First-principles data

PBEsol predicts that orthorhombic InBa2P2 (Cmc21, no. 36) (biaxial ε∥ = +1%, (001) plane) has a total energy per atom referenced to zero strain of 0.844 meV/atom and an average in-plane normal stress (+ tensile, − compressive) of 0.465 GPa. PBEsol predicts that monoclinic Pd5Pt2Fe2 (C2/m, no. 12) (ferromagnetic order) has a ΔEf of -0.1 eV/atom. MGGAC gives orthorhombic SeO2 (P212121, no. 19) (+1.2% shear, axes [100] and [001]) a calculated band-gap energy of 4.2 eV. r2SCAN predicts that trigonal Ga3Ba3Si2SbO14 (P321, no. 150) has an E_onset (α = 10 μm⁻¹) of 5.128 eV, a spectral reflectance at 589 nm of 8.402 %, a refractive index n (λ = 589 nm) of 1.816, an optical constant k at λ = 589 nm of 0.000, a refractive index n (λ = 193 nm) of 2.066 and an optical constant k at λ = 193 nm of 0.180.